According to r²SCAN, an O atom (bonded to 1 In, 1 Ga and 1 Zn; to 1 In, 1 Ga and 2 Zn without the defect; 3.14 Å from the defect) at interstitial H (charge +1; as a hydroxyl; nearest metals Zn at 2.4 Å, Zn at 2.5 Å, Zn at 2.7 Å, Zn at 2.8 Å and Ga at 3.1 Å) in amorphous In-Ga-Zn oxide (In:Ga:Zn = 3:1:2) (remark: not checked against measurements; a learned potential made the glass; without the cell's charged background, about 0.2 eV higher per unit of positive charge; with the core hole its sign may differ) has an initial-state contribution to the O 1s binding energy shift from the average over O atoms in the defect-free film of -0.03 eV and an initial-state O 1s core-level shift (CLS) from the same atom's binding energy in the pristine structure of -0.61 eV.
At the PBE0-D3(BJ)//ωB97X-D3(BJ) level, the gas-phase ion-pair formation e⁻ + TaCl4(Me-amd) → TaCl4⁺ + Me-amd⁻ + e⁻ (Me-amd: N,N'-dimethylacetamidinato) (remark: not checked against measurements) shows a thermodynamic energy threshold E_thr at 0 K of 9.56 eV.
According to r²SCAN ΔSCF on r²SCAN+rVV10 geometries, a C atom (bonded to O and 2 C, and to Pd of the surface; C-O 1.33 Å, C-C 1.47 to 1.53 Å, C-surface Pd 2.12 Å) of intact adsorbed hexafluoroacetylacetone (enol) on bare Pd(111) surface (coverage 0.95 per nm²) (remark: its lab check passed, but had no case like this) has an EB(C 1s) (EF = 0, calibrated to one experimental line) of 285.61 eV.
At the transition-state theory on r²SCAN+rVV10 level, the reaction Ga-O + NH3 → Ga-NH2 + H-O of one molecule with one Ga-O bond in glassy Ga2O3 (at one 1.84 Å bond picked as typical, with the attacked Ga bonded to 4 O, and the leaving O to 3 Ga at angles of 114° and 114° to the bond) (remark: not checked against measurements; a learned potential made the glass; other bonds change too; includes the molecule's move from another atom, where it may react more easily; the attacked bond doesn't fully break; no tunnelling or back reaction) shows a log10 of the attempt frequency in s⁻¹ at 25 °C, including the zero-point energy factor of 15.3, a log10 of the attempt frequency in s⁻¹ at 400 °C, including the zero-point energy factor of 14.2 and a log10 of the attempt frequency in s⁻¹ at 900 °C, including the zero-point energy factor of 13.9.
According to r²SCAN, the N-Bi pair (N(i)–Bi(Si)) in Si (net spin 1 μB at charge +1 and 0 μB at charge 0) (remark: such values missed their lab check) has an emission bandwidth at 0 K for electron capture by a center of charge +1 of 0.13 eV.
At the r²SCAN level, the recoil ejection of SiF from the surface of HF-modified (0.9 nm⁻²) reconstructed a-Si3N4 surface with NH2 and NH (kick along the outward normal to the group SiF as a whole, which has 3 Si-N bonds to the surface and whose Si lies 2.60 Å below the highest atom, 1.16 nm² cell at 0 K) (remark: not checked against measurements; a learned potential made the glass) shows an energy cost of removing a neutral SiF group with both fragment and surface held rigid of 12.66 eV.
According to r²SCAN+rVV10, Ru/Au(111) (single adatom, B step, triangular microfacet) (remark: this method missed its lab check on barriers; the adatom is metastable, as it's lower once it enters or rearranges the surface) has an upper-terrace diffusion barrier (hopping) of 0.112 eV, an activation energy for adatom hopping along the foot of the step of 0.580 eV, a saddle-point energy for hopping down the step relative to the terrace-diffusion saddle point of 0.397 eV, a step-edge exchange barrier for downward transport, referenced to the adatom at the upper edge of 0.033 eV and an excess energy of the exchange-descent transition state over the terrace-diffusion transition state of -0.125 eV.
At the r²SCAN level, W (space group Pm-3n) (A15 structure, in tension along [111], other stresses relaxed) (remark: not checked against measurements; the functionals may not fail in the same way) shows an engineering strain at the peak of the tensile stress–strain curve of 17.5 %.
At the RPBE//r²SCAN+rVV10 level, S-covered CoSi2(111), Si-Co-Si trilayer terminated (0.9 S per nm², starting from the bare surface) (1.10 nm² cell) shows a work function of 5.13 eV and a work function change relative to the unmodified surface of 0.08 eV.
According to LAK on r²SCAN geometries, a metal with a share of the trapped electrons at an O vacancy (charge 0) in amorphous In-Ga-Zn oxide (In:Ga:Zn = 1:3:6) (remark: such values missed their lab check; a learned potential made the glass; some sites may ionize in a larger cell; some sites include a lasting rearrangement of the glass) has a max abs(C_Q) of ⁷¹Ga for 31 sites with Ga as that atom of 56.4 MHz and a standard deviation (1σ) of the magnitude of the ⁷¹Ga quadrupolar coupling constant C_Q over 31 sites where that atom is Ga of 9.4 MHz.
According to HSE06, a C dangling bond (backed by three C, a C on a Si site of the top layer) with added S near the interface of SiO2 on the polar faces of 4H-SiC (model 4) (1.1 Å into the 4H-SiC from interface 1, the Si face, (0001), of 4H-SiC against SiO2) (remark: one site in one model; its depth differs with its charge) has a total spin magnetic moment (q = +1) of 2 μB, a d(S–C), shortest bond of the S atom, q = +1 of 1.761 angstrom, a net atomic charge on the S atom from IAO population analysis, charge state +1 of 0.61 e and a largest Hirshfeld atomic magnetic moment, on S, in charge state +1 of 1.37 μB.
At the r²SCAN-D4/SMD//B3LYP-D4 with no outer waters level, the aqueous conversion of [Hf(HPO4)2(OH)(H2O)2]⁻ (pentagonal bipyramidal, singlet, ligand bound by 4 phosphoryl O, protonated at phosphoryl O ×2) to [Hf(HPO4)(H2PO4)(OH)2(H2O)2]⁻ (pentagonal bipyramidal, singlet, ligand bound by 3 phosphoryl O, protonated at phosphoryl O ×3) (balanced by liquid water; ligand, in any protonation state: phosphate) (remark: not checked against measurements) shows a standard Gibbs energy change (ΔG°, 25 °C) of 5.6 kJ/mol.